DFT results

interstitial H in amorphous In-Ga oxide (In:Ga = 1:2) (180-atom sample no. 1) was studied in HSE06 (relaxed in HSE06) + transition-state theory with r2SCAN prefactors (remark: a learned potential made the glass; the activation energy is too high, to judge by measurements; the highest saddle's energy is only estimated), where its trap-limited defect diffusivity at 100 °C as log10(D in cm²/s), EF at the CBM, trapping in charge state -1 equals -20.5, its trap-limited defect diffusivity at 200 °C as log10(D in cm²/s), EF at the CBM, trapping in charge state -1 equals -16.4, its trap-limited defect diffusivity at 300 °C as log10(D in cm²/s), EF at the CBM, trapping in charge state -1 equals -13.7 and its trap-limited defect diffusivity at 400 °C as log10(D in cm²/s), EF at the CBM, trapping in charge state -1 equals -11.8.
Within RPBE//r2SCAN+rVV10, the ligand transfer F* + Al(CH3)3 → CH3* + AlF(CH3)2, which hands CH3 to a top Li atom (originally bonded to 5 F) on (100) LiF (surface unit cell of 1.18 nm²) (remark: not checked against measurements; the ligand ends on another atom) is found to have a reaction energy from the separated reactants to the separated products of 1.55 eV.
Within PBE0-D3(BJ) on r2SCAN+rVV10 geometries, the reaction Mg-O + H2O → Mg-OH + H-O of one molecule with one Mg-O bond in amorphous MgAl2O4 (at one 2.2 Å bond picked as typical, with the attacked Mg bonded to 5 O, and the leaving O to 2 Al and 2 Mg at angles of 90°, 95° and 106° to the bond) (remark: a learned potential made the glass) is found to have a computed gamma-point energy gap of the simulation cell before exposure to the molecule of 6.05 eV, a computed band gap Eg of the simulation cell (Γ point, pre-reactive complex) of 6.17 eV, a computed Γ-point band gap of the cell at the transition state of 6.08 eV and a computed supercell band gap at Γ in the product state of 6.07 eV.
Within r2SCAN, an In atom (bonded to 5 O; 2.19 Å from the defect) at an O vacancy (charge +2; the missing O was bonded to 1 In, 2 Ga and 1 Zn; nearest metals Ga at 2.1 Å, In at 2.2 Å, Ga at 2.3 Å, Zn at 2.4 Å and Ga at 3.6 Å) in amorphous InGaZnO4 (cooled at 270 K/ps) (remark: not checked against measurements; a learned potential made the glass; without the cell's charged background, about 0.2 eV higher per unit of positive charge; with the core hole its sign may differ) is found to have an initial-state chemical shift of the In 1s binding energy from its mean in the defect-free film of 0.12 eV and a ΔEB(In 1s, initial state) with respect to the same site in the defect-free cell of 0.30 eV.
the gas-phase dissociation Co(MeCp)⁻ → Co⁻ + MeCp was studied in ωB97M-V//ωB97X-D3(BJ) (remark: not checked against measurements), where its 0 K dissociation energy equals 2.56 eV.
The recoil ejection of Si from the surface of adsorbate-free buckled-dimer Si(100)-p(2×2) surface (kick along the outward normal to the Si atom, which has 4 Si-Si bonds to the surface and lies 1.46 Å below the highest atom, 1.18 nm² cell at 0 K, one trajectory after a recoil of 10.49 eV) was studied in r2SCAN molecular dynamics, where its peak retarding force on the recoiling silicon atom equals 4.11 eV/Å, its outward normal displacement of Si at peak force equals 0.72 Å, its emission angle with respect to the normal at the moment the silicon escapes the surface equals 21 degrees, its lateral translational energy of Si upon detachment from the surface equals 0.10 eV, its slab KE as Si clears the surface equals 1.05 eV and its displacement of the most displaced slab atom as the silicon atom clears the surface equals 1.02 Å.
As on O's site in bixbyite In2O3 in Ia-3 (charge +1) was studied in r2SCAN, where its Bader charge of one In atom 4.2 Å from the defect center equals 1.92 e.
Within r2SCAN+rVV10//rev-vdW-DF2, Ru(acac)3 adsorbed on Ru(10-15) (acac: acetylacetonate) (remark: the same calculation in rev-vdW-DF2 missed its lab check) is found to have an adsorption energy E_ads (negative = bound) of -6.42 eV and a ΔE_form (ref. Ru(s), CH4(g), H2O(g), H2(g)) of 12.49 eV.
the gas-phase ligand exchange SiHCl3 + SiH3N(CH3)2 → SiHCl2N(CH3)2 + SiH3Cl was studied in PW6B95-D3(BJ)//ωB97X-D3(BJ) (remark: not checked against measurements; part of the path wasn't followed, so the barrier may be higher), where its enthalpy of activation at 298 K (singlet pathway, from separated reactants) equals 43.4 kJ mol⁻¹.
Within LDA, MgO:Be (rock salt, 2 Be_Mg in 16 f.u.) (-2% biaxially strained (001) film modeled by one SQS, P1 space group, pseudocubic axes chosen so that a ≤ b) (remark: the same calculation in r2SCAN+rVV10 missed its lab check; r2SCAN+rVV10 missed a lab check of how strain shifts anatase's soft mode) is found to have a soft-mode frequency (E ∥ a) of 519 cm⁻¹, a polar soft-mode frequency ωSM along b of 199 cm⁻¹, a polar soft-mode frequency ωSM along c of 381 cm⁻¹, a relative weight of the soft mode in the phonon part of the permittivity (E ∥ a) of 0.09, a soft-mode dielectric strength normalised to the sum over all polar phonons (E ∥ b) of 0.10 and a soft-mode fraction of the ionic dielectric tensor component ε_ion,cc of 0.14.
Within PBE0-D3(BJ)//ωB97X-D3(BJ), PF3⁻ formation by electron attachment to gas-phase PF4 with loss of a neutral fluorine atom (remark: not checked against measurements) is found to have a thermochemical threshold Eth(0 K) of 2.68 eV.
aqueous-phase scission of the titanium–oxygen bond in Ti(OH)3-OTi(OH)3 (a molecular model for TiO2) by the OH⁻ ion (3 more waters included explicitly, 1 mol dm⁻³ etchant, proceeds by hydrolysis) was studied in PBE0-D3(BJ)/SMD//B3LYP-D4 (remark: this method missed its lab check; includes the metal's uptake of water; the metal may hold too few waters; forms with a further bridge, which can be much lower, were left out), where its Gibbs free energy of the reactant complex relative to the separated reactants at 25 °C equals -42.9 kJ mol⁻¹, its G(TS) − ΣG(isolated reactants) for Ti–O bond cleavage at 25 °C equals -1.2 kJ mol⁻¹ and its Gibbs energy ΔG of the post-reactive complex relative to the reactants at infinite separation (25 °C) equals -21.2 kJ mol⁻¹.
Within PBEsol + Boltzmann transport, bcc W(100) with 8.1 O atoms per nm², deposited at random and annealed (mean of 2 samples, 161 Å² surface cell) (remark: the same calculation in r2SCAN missed its lab check; the bare face reconstructs in this cell) is found to have a degree of diffuse electron scattering, 1 - p (0 when purely specular) of 0.766 and a one surface's contribution to (ρ − ρ0)d in a thick film of 13.26 μΩ cm nm.
the H-elimination step cyclo[CH(O)CH2CH2CHCHCH]* → cyclo[CH(O)CH2CHCHCHCH]* + H* on an Rh(111) slab was studied in harmonic transition-state theory on rev-vdW-DF2 (remark: this method missed its lab check on barriers), where its log10 of the forward rate constant in s⁻¹ at 200 °C equals 8.8, its log10 of the forward rate constant in s⁻¹ at 300 °C equals 9.5, its log10 of the forward rate constant in s⁻¹ at 400 °C equals 10.0 and its common logarithm of the rate constant of the back reaction in s⁻¹ per site, at 300 °C and unit coverages equals 7.3.
Within r2SCAN+rVV10//rev-vdW-DF2, BHCl on Ni(111) (remark: the same calculation in rev-vdW-DF2 missed its lab check) is found to have a ΔEf (vs. BH3(g), HCl(g), H2(g)) of -2.62 eV.
[MoO2(C2H3O3)(OH)(H2O)](aq) (distorted octahedral, singlet, ligand bound by 1 alcohol OH and 1 carboxyl O, protonated at coordinated alcohol O; ligand, in any protonation state: glycolate) was studied in B3LYP-D4/C-PCM with no outer waters, where its highest harmonic frequency equals 3825 cm⁻¹.
ZrP2 (zirconium diphosphide) in No. 62 (crystal structure from r2SCAN, cell edges b, a, c in order of increasing length) was studied in PBEsol, where its ρ₀λ product along a (constant mean free path approximation) equals 38.5 ×10⁻¹⁶ Ω m², its resistivity–mean free path product for transport along b, constant-λ approximation equals 55.1 ×10⁻¹⁶ Ω m², its c-axis ρ₀λ figure of merit in the constant-mean-free-path approximation equals 96.1 ×10⁻¹⁶ Ω m² and its product of bulk resistivity and electron mean free path ρ0λ (constant λ, conductivity averaged over directions) equals 55.0 ×10⁻¹⁶ Ω m².
atomic Cl adsorbed on α-cristobalite SiO2(101) with 4.9 Si-H per nm² (θ = 0.61 nm⁻²) was studied in r2SCAN+rVV10 (remark: at best metastable, as a reacted form is lower in r2SCAN+rVV10), where its min. d(Cl–H), adsorbate Cl to surface H equals 1.50 Å.
the gas-phase reaction BH2Et → BH3 + C2H4 was studied in CCSD(T)//PBE0-D3(BJ) (remark: not checked against measurements), where its ΔrH(298 K) equals 133.4 kJ mol⁻¹.
Within PBE0-D3(BJ)//ωB97X-D3(BJ), H-atom loss on electron ionization of gaseous SiH3(NSi2H6) (products: SiH2(NSi2H6)⁺ + H + 2 e⁻) (remark: not checked against measurements) is found to have a thermochemical threshold Eth(0 K) of 10.37 eV.
Ni6Lu3Si2 in No. 229 (r2SCAN-optimized geometry) was studied in r2SCAN + Boltzmann transport with a constant mean free path (remark: not checked against measurements), where its transverse ordinary magnetoresistance Δρ/ρ0 (three-axis mean, B × mean free path = 100 T·nm) equals 5.7 %, its transverse ordinary magnetoresistance Δρ/ρ0 (three-axis mean, B × mean free path = 1000 T·nm) equals 130 %, its orbital Δρ/ρ (B ∥ I, three-axis average, Bℓ = 100 T nm) equals 1.4 % and its orbital Δρ/ρ (B ∥ I, three-axis average, Bℓ = 1000 T nm) equals 13 %.
polar orthorhombic (Pca21) Hf0.5Zr0.5O2 with Sb on 6.25% of the cation sites and compensating vacancies on 1.56% of the O sites (at zero stress, one Hf15Zr15Sb2O63 SQS realization, spatially uniform switching, roles of polar and spacer layers exchanged) was studied in r2SCAN (remark: not checked against measurements), where its energy of the polarization-reversed state with respect to the starting state, for a fixed dopant arrangement equals 21.0 meV per formula unit and its spontaneous polarisation along c, taken as half the switched charge equals 44.5 μC cm⁻².
The reaction P-O + HF → P-F + H-O of one molecule with one P-O bond in phosphosilicate glass with one P to eight Si (modelled as Si32P4O74) (at one 1.57 Å bond picked as typical, with the attacked P bonded to 4 O, and the leaving O to 1 P and 1 Si at an angle of 132° to the bond) was studied in r2SCAN+rVV10 (remark: this method missed its lab check on reaction energies; the glass is a bond-switching model), where its ΔG_rxn (25 °C, each gas at 1 bar) equals 0.39 eV, its ΔG_rxn (400 °C, each gas at 1 bar) equals 0.96 eV and its ΔG_rxn (900 °C, each gas at 1 bar) equals 1.69 eV.
Within HSE06 ΔSCF on r2SCAN+rVV10 geometries, a C atom (bonded to O and 2 C) of intact adsorbed hexafluoroacetylacetone (enol) on clean α-Al2O3(0001) (θ = 0.73 nm⁻²) (remark: not checked against measurements; at best metastable, as a reacted form is lower; a bond of the surface opens) is found to have a C 1s core-level shift vs. gas-phase hexafluoroacetylacetone (reference C bonded to O and 2 C, 1.31, 1.36 and 1.52 Å from its non-H neighbours) of -1.94 eV.
Within scalar-relativistic Hartree-Fock, a free pair of neutral helium and rhenium atoms (lowest state found, impact parameter b = 0, vs. Ecm) (remark: not checked against measurements; lacks spin-orbit coupling, which matters here) is found to have a distance of closest approach at 1 eV of 2.073 Å, a distance of closest approach at 3 eV of 1.591 Å, a distance of closest approach at 10 eV of 1.211 Å, a distance of closest approach at 30 eV of 0.935 Å and a distance of closest approach at 100 eV of 0.673 Å.
Within RPBE//rev-vdW-DF2, SiFN(CH3)2_ads → SiN(CH3)2_ads + F_ads on silicon-terminated NiSi2(111) (remark: not checked against measurements) is found to have a ΔE_rxn (species adsorbed separately) of -0.18 eV.
Within harmonic transition-state theory on r2SCAN+rVV10//rev-vdW-DF2, the surface reaction HCOOH(ads) + I(ads) → HCOO(ads) + HI(ads) on Cu(111) (remark: the same calculation in rev-vdW-DF2 missed its lab check on barriers) is found to have a log10(kf/s⁻¹) at 200 °C, per site at unit coverages of 0.2, a log10(kf/s⁻¹) at 300 °C, per site at unit coverages of 2.3, a log10(kf/s⁻¹) at 400 °C, per site at unit coverages of 3.8 and a common logarithm of the rate constant of the back reaction in s⁻¹ per site, at 300 °C and unit coverages of 12.3.
Within r2SCAN + T-matrix and Boltzmann transport, a C dopant on an Al site in wurtzite aluminum nitride in No. 186 (neutral charge state, spin S = 1/2, off-site relaxation of carbon, concentration 1x10^20 cm^-3) (remark: this method missed its lab check; leaves out scattering by the defect's spin or reorientation) is found to have an in-plane (⊥ c) lattice thermal conductivity at 300 K of 200 W/m·K and a lattice thermal conductivity along the c axis at 300 K of 189 W/m·K.
Within r2SCAN, Mo on Hf's site in monoclinic HfO2 in P21/c (net spin 1 μB at charge +1 and 2 μB at charge 0) (remark: such energies were too low in their lab check) is found to have a classical (Franck-Condon) emission energy for radiative electron capture at charge +1 of 1.62 eV and a vertical electron photoionization energy of the defect in charge state 0 of 3.46 eV.
Within r2SCAN, an O atom (bonded to 1 In and 2 Ga; 2.79 Å from the defect) at an O vacancy holding one H (charge +1; as H on metal; the missing O was bonded to 1 Ga and 2 Zn; nearest metals Ga at 1.8 Å, Zn at 2.0 Å, Zn at 2.5 Å, Zn at 3.5 Å and Zn at 3.7 Å) in amorphous In-Ga-Zn oxide (In:Ga:Zn = 1:1:2) (remark: such values missed their lab check; a learned potential made the glass) is found to have a ¹⁷O quadrupolar coupling constant C_Q of 5.95 MHz and an electric-field-gradient (EFG) asymmetry η of 0.65.
Within PBE0-D3(BJ)/SMD//B3LYP-D4, the aqueous reaction HF + H16Si10 (SMILES [SiH2]1[SiH]2[SiH2][SiH]3[SiH2][SiH]1[SiH2][SiH]([SiH2]2)[SiH2]3) → H17FSi10 (SMILES F[SiH2][SiH]1[SiH2][SiH]2[SiH2][SiH2][SiH2][SiH]([SiH2]1)[SiH2]2) (1 M undissociated species in pure water, implicit solvent only) (remark: checked against only a few measurements; the continuum hydrates HF too weakly) is found to have a reaction free energy at 25 °C of -41.7 kJ mol⁻¹.
One H2 molecule in hydrogenated amorphous silicon nitride (a-SiN:H, 20 at.% H, Si44N62H26 supercell) (guest stationary in the most stable position of one cell, its centre 2.26 Å from the nearest atom of the empty glass, nearest guest–host pair H–H at 2.25 Å) was studied in r2SCAN+rVV10 (remark: the glass is a bond-switching model), where its QTAIM charge of the molecule equals 0.00 e, its molecular bond distance d_mol equals 0.749 Å, its greatest distance moved by any atom of the glass equals 0.03 Å and its glass deformation energy E_def equals 0.00 eV.